Computed values

Crystal & Space group & System & Functional & Remark & Surface energy σ [J/m2] \\
\hline
MnP-type platinum monogermanide(011) & #62 & - & DFT (PBEsol) & - & 1.1 \\
ZrTiO$_4$ (zirconium titanate) & #15 & (010) surface plane & r2SCAN meta-GGA & - & 0.8 \\
La$_5$RuTl$_2$(201) & #55 & - & r2SCAN meta-GGA & - & 0.7 \\
chalcopyrite ZnGeSb$_2$(111) & - & - & r2SCAN+D4 & may be polar & 0.7 \\